We ran r²SCAN on monoclinic O5TiTl2 (space group #12) (remark: no self-trapped carrier was found) and found that its stabilization energy due to electron self-trapping is 0.00 eV. We ran r2SCAN+rVV10 on rhombohedral strontium nitride fluoride (space group #166) and found that its G-modulus is 40 GPa and its Young's modulus is 100 GPa. When the (101) surface of Ag15MgCd8AlGe7Se32 (space group P1) is calculated with r²SCAN, the surface formation energy is 0.3 J/m^2. When orthorhombic CsPd3RhTe2 (space group #38) is calculated with r²SCAN, the mass density is 7.74 g/cc, the energy above the convex hull of competing phases is 95 meV atom⁻¹, the energy of cohesion is 3.69 eV atom⁻¹ and the density of states at the Fermi level is 0.60 per eV per atom. We ran the study of adsorption in HSE06 (starting from r2SCAN+rVV10's structures) on a monoclinic Cd2In2Te5(0 0 1) slab (space group #5) and found that its HSE06-calculated oxygen adsorption energy ΔE_O is 2.19 eV, its HSE06-calculated sulfur adsorption energy ΔE_S is 0.59 eV and its oxygen adsorption energy minus sulfur adsorption energy with the HSE06 hybrid functional is 1.59 eV. When RbInO2 (space group P3121) is calculated with r2SCAN+rVV10, the formation energy per atom is -1.6 eV atom⁻¹. We ran r²SCAN on hexagonal Co3Ni2Y (space group #191) and found that its mass density is 7.78 g/cc, its energy above the convex hull of competing phases is 49 meV atom⁻¹, its energy of cohesion is 4.75 eV atom⁻¹ and its density of states at the Fermi level is 0.90 per eV per atom. When orthorhombic K2S3SbSe2V (space group #62) is calculated with r2SCAN+rVV10, the magnetic moment per atom is 0.0 μB per atom. We ran r²SCAN on trigonal N21Na6Zr14 (space group #147) and found that its mass density is 5.20 g/cc, its energy above the convex hull of competing phases is 52 meV atom⁻¹, its energy of cohesion is 6.11 eV atom⁻¹ and its density of states at the Fermi level is 0.29 per eV per atom. When a neutral vacant antimony site in triclinic CF6NS3Sb (space group #2) (Sb-rich) is calculated with r2SCAN+rVV10, the formation energy E_f is 7.1 eV. When monoclinic indium sesquiselenide (space group #5) is calculated with r2SCAN+rVV10, the formation energy per atom is -0.7 eV atom⁻¹. When In2Se3 (phase not stated) is measured, the formation enthalpy is -82 kcal/mol (298 K). When Zn16Sn8Si8BiP31 (space group P1) is calculated with r2SCANh, the formation energy per atom is -0.3 eV atom⁻¹. We ran r²SCAN on BaThS3 (space group Pnma) and found that its calculated band gap Eg is 3.1 eV. We ran r²SCAN on a hexagonal Mo12N21Sc4(11-20) slab (space group #189) and found that its surface formation energy is 2.4 J/m^2. When a L12 MgPt3(1 1 0) slab is calculated with r²SCAN, the surface formation energy is 1.8 J/m^2. When triclinic AlGa6O28Si8Tc (space group #1) is calculated with r²SCAN, the mass density is 4.16 g/cc, the energy above the convex hull of competing phases is 72 meV atom⁻¹ and the energy of cohesion is 5.83 eV atom⁻¹. We ran HSE06 on triclinic AgO6VW (space group #2) and found that its calculated minimum direct energy gap is 2.64 eV. We ran band alignment (HSE06, as a correction to r2SCAN+rVV10) on the (11-20) surface of RbGeBr3 (space group R3c) (against: TiO2) (remark: a learned potential puts a cut that couldn't be used 0.07 J/m² lower) and found that its ΔEc vs rutile TiO2 (HSE06, most stable face) is 1.46 eV, its HSE06 valence band offset Ev(rutile TiO2) − Ev(material) is -3.31 eV and its lower of the electron and hole barriers from rutile TiO2 at the HSE06 level is -3.31 eV. We ran r²SCAN on tetragonal InLu2Si2 (space group #127) and found that its formation energy per atom is -0.6 eV atom⁻¹. We ran r²SCAN on a rhombohedral Al7Ta4U2(0001) slab (space group #166) (slab: large) and found that its E_ads(H) from r2SCAN is -0.31 eV. When monoclinic Ni8OSe15 (space group #8) is calculated with r²SCAN, the magnetic moment per atom is 0.0 μB per atom. When In3W2Te3Se4 (space group P-6) is calculated with HSE06, the calculated band gap Eg is 1.2 eV. When Ca on Sb's site in PtSnSbS4Cl3 (space group P-1) is calculated with the study of a defect (r2SCAN+rVV10, against HSE06's band edges), the defect formation energy E_f (EF at midgap, most favorable chemical potentials) is 0.68 eV. We ran r²SCAN on a triclinic GeO32Zr15(0 1 -1) slab (space group #1) and found that its surface formation energy is 1.2 J/m^2.